First-principles data

Formula & Space group & System & Theory & Remark & Step-edge binding energy Eb (most favourable terrace site to most favourable step site, positive for attraction to the step) [eV] & Change in step line energy upon O segregation from the terrace to the step edge [meV/Å] & log₁₀(θ_step/θ_terrace) for the most favorable step and terrace sites in the dilute Boltzmann limit at 25 °C & log₁₀(θ_step/θ_terrace) for the most favorable step and terrace sites in the dilute Boltzmann limit at 200 °C & log₁₀(θ_step/θ_terrace) for the most favorable step and terrace sites in the dilute Boltzmann limit at 400 °C \\
\hline
cubic nickel monoaluminide & No. 221 & atomic oxygen adsorbed on the (110) surface, unreconstructed, with the step along [1-11], on the vicinal (5 4 -1) surface with terraces 10.5 Å wide, one O per 9.9 Å of step & PBEsol & the same calculation in r2SCAN+rVV10 missed its lab check & 0.29 & -30 & 5.0 & 3.1 & 2.2 \\